Ni$_3$Si (space group Pm$\bar{3}$m), point defect I$_\text{i}$, most stable site, I takes a site of Si and pushes that atom out, I next to 12 Ni, host Ni/Si displaced off the lattice sites / r²SCAN (remark: rough, from a coarse k-mesh) / trace of the relaxation volume tensor 32.1 Å3
held-flat layered hexagonal Al$_{0.67}$Sc$_{0.33}$N with P on the anion site at 4.17% occupancy, fully relaxed Al$_{32}$Sc$_{16}$P$_2$N$_{46}$ supercell, one special quasi-random structure / LDA (remark: not checked against measurements) / ΔE vs. wurtzite (B4) 99.7 meV per formula unit
monoclinic ZrO2 (space group P21/c), Cl on O's site next to Nb on Zr's site, charge -1, spin 1/2, on the O site with 3 Zr at a mean 2.09 Å, about C1 symmetry, nucleus: Zr with 7 O at 2.11 to 2.31 Å, 3.02 Å from the atom with the most spin / PBEsol on HSE06 geometries (remark: hardly checked against measurements for such a metal; the isotropic part is numerically unsure by about 3 MHz; the isotropic part lacks core polarization) / ⁹¹Zr isotropic hyperfine coupling constant -1.38 MHz
4-layer InSe in the AbbA-BccB-AbbA-BaaB stacking order, anion positions in capital letters, lowest atomic plane first / rev-vdW-DF2 (remark: not checked against measurements; sensitive to the choice of valence shells) / interlayer binding energy E$_b$ per interface 15.75 meV/Å²
amorphous indium gallium zinc oxide with an atomic ratio of In:Ga:Zn = 3:1:1, O atom (bonded to 1 In, 1 Ga and 1 Zn; 2.40 Å from the defect) at an O vacancy (charge +2; the missing O was bonded to 2 In and 1 Ga; nearest metals Ga at 2.1 Å, In at 2.2 Å, In at 2.3 Å, In at 3.1 Å and Zn at 3.4 Å) / r²SCAN (remark: such values missed their lab check; a learned potential made the glass) / oxygen-17 quadrupolar coupling C_Q 5.47 MHz / asymmetry η$_Q$ of the quadrupole coupling tensor 0.07
HfSiO4 (space group I41/amd), F on O's site, net spin 1 μB at charge 0 and 0 μB at charge -1 / HSE06 + one-dimensional multiphonon theory (remark: one charge is never the lowest (negative U); such values missed their lab check badly, and real capture can be far faster) / direct NMP electron capture cross section, 300 K, charge state 0 2.1e-15 cm² / direct NMP electron capture cross section, 150 K, charge state 0 2.2e-15 cm² / direct NMP electron capture cross section, 450 K, charge state 0 2.2e-15 cm² / electron capture coefficient C$_n$ at 300 K by direct multiphonon capture, initial charge state 0 9.8e-09 cm³/s / activation energy of the electron capture cross-section near 300 K, charge state 0 0.00 eV
isolated Ge adatom on F-passivated Si(111) with one F per top-layer Si atom / r2SCAN+rVV10 (remark: this method missed its lab check on barriers; a lower site may have been missed; the adatom is metastable, as it's lower once it enters or rearranges the surface; an idealized termination) / ΔE$_{hop}$, easy direction 0.176 eV
amorphous indium-zinc oxide (1:1 In:Zn), O atom (neighbours Zn at 1.96 Å (which has 4 O), In at 2.09 Å (4 O), In at 2.14 Å (6 O), Zn at 2.22 Å (5 O)), defect-free, melt-quenched sample 5, broadened by 1 eV, energy scale aligned to the experimental peak of ZnO / r2SCAN with a full core hole (remark: such values missed their lab check; a learned potential made the glass) / oxygen K-edge photoabsorption onset (defined by σ reaching 0.25 Mb) 531.40 eV / centroid energy of the O K-edge absorption spectrum between 528 and 548 eV 538.33 eV / O K-edge XAS peak position (1st of 3 peaks) 535.2 eV / E$_{peak}$ (O K-edge XAS, 2nd of 3 peaks) 536.6 eV / energy of the 3rd of 3 peaks in the O K-edge XAS spectrum 545.9 eV